a-SiO₂ surface at a coverage of 4.1 OH/nm², band of the Si-O stretch of O bonded to Hf and Si (mixed with the symmetric Hf-O stretch of O bonded to Hf and Si; motion of the slab's own bonds; the higher in wavenumber of 2 such; one mode per cell) at the reacting site before the step O-H* + (O)2HfCl2* → (O)3HfCl* + HCl (earlier: HfCl4 binds at O-H and loses Cl as HCl, then the grafted group loses Cl as HCl to another O-H), slab model with a cell area of 1.5 nm²; DFT-PBEsol (remark: not checked against measurements; one small patch, and a learned potential made the glass; rough, from few k-points); infrared intensity (per cell, summed over both in-plane directions): 290 km/mol
Si(100)-(2×1):H with one H bonded to each Si of every dimer, band of the rock of CH3 bonded to Si (mixed with the antisymmetric Si-C stretch of CH3 bonded to Si; the 3rd highest in wavenumber of 3 such; 3 modes per cell) at the reacting site after the step Si-H* + SiMe3Cl → Si-SiMe3* + HCl, slab model with a cell area of 1.2 nm²; r2SCAN+rVV10 (remark: not checked against measurements; this method's intensities are noisy on Si and Ge, and weak ones by twofold or more; the product may have lower forms); infrared intensity (per cell, field normal to the surface): 0.3 km/mol